DFT results

formula & symmetry & case & functional & remark & result \\
\hline
palladium silicide (Pd$_2$Si) & P-62m & (10-10)-oriented surface, outer planes as cut: Pd/Si/Pd/Pd at depths of 0.0/0.4/0.7/1.9 Å & RPBE//rev-vdW-DF2 & not checked against measurements & surface energy σ 1.48 J/m2 \\
pristine tungsten (100) surface & - & one impact of a neutral 15 eV He atom, perpendicular impact on a slab at 0 K, lateral offsets of 1.18 Å from an uppermost W and 1.37 Å from W lying 1.5 Å below the top, depth positive below the highest host atom & r2SCAN molecular dynamics & one trajectory, not a mean & depth of the projectile at t = 264.1 fs 2.33 Å \\
aqueous reaction H3PO4 + H10O7Si5 (SMILES O[Si]1(O)O[SiH2]O[SiH2]O[SiH2]O[SiH2]O1) → Si(OH)2(OP(O)(OH)2)(OSiH2OSiH2OSiH2OSiH2OH) & - & un-ionized molecules at 1 M in pure water, without explicit solvation & ωB97M-V/SMD//B3LYP-D4 & checked against only a few measurements & free energy of reaction ΔG$_r$ (T = 25 °C) 21.1 kJ mol⁻¹; Δ$_r$E (electronic) -38.5 kJ mol⁻¹ \\
interstitial hydrogen in low-density amorphous InGaZnO$_4$ (4.75 g/cm³) & - & averaged over samples & HSE06 (relaxed in HSE06) + transition-state theory with r2SCAN prefactors & a learned potential made the glass; the activation energy is too high, to judge by measurements & log10 D (cm²/s) at 100 °C, E$_F$ at the CBM, with trapping in charge state -1 -21.8; log10 D (cm²/s) at 200 °C, E$_F$ at the CBM, with trapping in charge state -1 -17.5; log10 D (cm²/s) at 300 °C, E$_F$ at the CBM, with trapping in charge state -1 -14.7; log10 D (cm²/s) at 400 °C, E$_F$ at the CBM, with trapping in charge state -1 -12.8 \\
a free-standing (112) film of 8 cation layers cut from tetragonal (P42/nmc) Hf0.5Zr0.5O2 & - & indexed on a 3.6 × 3.6 × 5.2 Å cell, Hf and Zr in alternate planes, with 1 × (O replaced by NH) on each face per 37 Å² cell & r2SCAN+rVV10 & not checked against measurements; it may have no barrier to the lower form; sensitive to the arrangement of H; only metastable & average bond length in cation layer 1 from the surface with the higher vacuum level 2.140 Å; average bond length in cation layer 2 from the surface with the higher vacuum level 2.114 Å; average bond length in cation layer 3 from the surface with the higher vacuum level 2.171 Å; average bond length in cation layer 4 from the surface with the higher vacuum level 2.129 Å; average bond length in cation layer 5 from the surface with the higher vacuum level 2.148 Å; average bond length in cation layer 6 from the surface with the higher vacuum level 2.171 Å \\
a-InGaZnO (In:Ga:Zn = 1:3:6) & - & Ga atom (bonded to 5 O; 2.38 Å from the defect) at interstitial H (charge +1; as a hydroxyl; nearest metals Zn at 2.4 Å, Ga at 2.4 Å, Ga at 2.5 Å, Ga at 2.5 Å and Zn at 2.6 Å) & LAK on r2SCAN geometries & such values missed their lab check; a learned potential made the glass; includes a lasting rearrangement of the glass; the sign means little, as η is near 1 & ⁷¹Ga quadrupole coupling constant (C_Q) -16.6 MHz \\
interstitial H in amorphous In-Zn oxide (In:Zn = 1:3) & - & mean over sites & HSE06 (relaxed in HSE06) & a learned potential made the glass; not checked against measurements; some of its traps are shallow in r2SCAN, and may ionise in a larger cell & E(OH beside 2 trapped e⁻) − E(hydride) at charge -1 -0.16 eV \\
thermal (plasma-free) ALD of Ru on Ru(0001), Ru(Me-amd)2(CO)$_2$ + O$_3$ chemistry & - & doses: 10 Pa for 2 s then 100 Pa for 10 s, with 5 s purges, Me-amd: N,N'-dimethylacetamidinate & a mean-field microkinetic model on rev-vdW-DF2 (worse than guessing on published processes) & this model missed its lab check; the model has no sink for the precursor's carbon, so any that stays limits growth; no sign that the precursor is stable; rests on which adsorbates are assumed to crowd each other; the precursor may go on decomposing, so the real window may end far lower; the film may be impure & T$_{max}$ of the ALD window (temperature scan from 50 to 400 °C) 400 °C \\
surface step cyclo[CH(SiI$_2$)CHCHCHCH]* → (Cp)* + SiI$_2$* on the Si-terminated C54-TiSi$_2$(111) surface & - & - & rev-vdW-DF2 & this method missed its lab check & activation energy from the adsorbed reactant 0.37 eV \\
superlattice of alternating rutile TiO$_2$ and SiO$_2$ layers in the (100) orientation & - & 2 and 2 cation planes in turn, stress-free, space group Pmn21, the ideal rutile cell's axes & DFT-PBEsol & not checked against measurements; undoped rutile TiO2 comes out much too soft & polar displacement parallel to a averaged over titanium sites 0.000 Å; site-averaged Ti polar displacement δ$_b$ 0.039 Å; c component of the average Ti polar displacement 0.000 Å; ionic polarization P$_{ion}$ (nominal charges) 6.5 μC/cm2 \\
polar orthorhombic ZrO$_2$ (space group 29) with cation-site Er at 6.25% and compensating O vacancies on 1.56% of the O sublattice & - & no applied stress, one SQS realization with cell contents Zr$_{30}$Er$_2$O$_{63}$ & r2SCAN+rVV10 & not checked against measurements & lattice constant a 5.279 Å; b 5.075 Å; c lattice parameter 5.109 Å \\
amorphous HfO2 with 6.7 OH per nm² & - & tetrakis(dimethylamido)hafnium adsorbed on a full inhibitor layer of (dimethylamino)trimethylsilane (bound by SiMe3(NMe2) + H* → SiC3H9* + C2H7N; 2.5 per nm²), less one molecule per cell,, 1.19 nm² cell & HSE06-D3(BJ)//r2SCAN+rVV10 & not checked against measurements; one patch of a glass that a learned potential made & E$_{ads}$ of the molecule (negative = bound) -1.25 eV \\